Computed values

Within r2SCAN meta-GGA, BaIrAl [No. 62] is found to have a maximum ρλ over the transport axes of 32.4 ×10⁻¹⁶ Ω m².

WCr [No. 74] was studied in r2SCAN meta-GGA, where its maximum ρλ over the transport axes equals 19.3 ×10⁻¹⁶ Ω m².

YNi9Si3 [C2/m] was studied in r2SCAN meta-GGA, where its maximum ρλ over the transport axes equals 18.3 ×10⁻¹⁶ Ω m².

TiTa₆Nb [No. 38] was studied in r2SCAN meta-GGA, where its maximum ρλ over the transport axes equals 5.83 ×10⁻¹⁶ Ω m².

Within r2SCAN meta-GGA, MgHfAuIn [P4mm] is found to have a maximum ρλ over the transport axes of 14.2 ×10⁻¹⁶ Ω m².

Within r2SCAN meta-GGA, CaSc₃Al₈ [No. 156] is found to have a maximum ρλ over the transport axes of 15.4 ×10⁻¹⁶ Ω m².

Ca8Mg2Pd [C2/m] was studied in r2SCAN meta-GGA, where its maximum ρλ over the transport axes equals 21.5 ×10⁻¹⁶ Ω m².

Within r2SCAN meta-GGA, TiCrB [No. 12] is found to have a maximum ρλ over the transport axes of 14.4 ×10⁻¹⁶ Ω m².

Within r2SCAN meta-GGA, La₂NiPdGe₄ [No. 38] is found to have a maximum ρλ over the transport axes of 32.7 ×10⁻¹⁶ Ω m².

Sc7Co2S2 [Imm2] was studied in r2SCAN meta-GGA, where its maximum ρλ over the transport axes equals 86.0 ×10⁻¹⁶ Ω m².

LaFe₄B [No. 191] was studied in r2SCAN meta-GGA, where its maximum ρλ over the transport axes equals 20.2 ×10⁻¹⁶ Ω m² and its current spin polarization equals 50 %.

Within r2SCAN meta-GGA, Ba₄MgAu₃ [No. 25] is found to have a maximum ρλ over the transport axes of 52.5 ×10⁻¹⁶ Ω m².

Pd₆PtSn₁₂ [No. 148] was studied in r2SCAN meta-GGA, where its maximum ρλ over the transport axes equals 20.1 ×10⁻¹⁶ Ω m².

Within r2SCAN meta-GGA, Cu₂Te₂Se [No. 2] is found to have a maximum ρλ over the transport axes of 148 ×10⁻¹⁶ Ω m².

Ag₂Zn₃ [No. 12] was studied in r2SCAN meta-GGA, where its maximum ρλ over the transport axes equals 11.3 ×10⁻¹⁶ Ω m².

CaVB₄ [No. 191] was studied in r2SCAN meta-GGA, where its maximum ρλ over the transport axes equals 24.6 ×10⁻¹⁶ Ω m².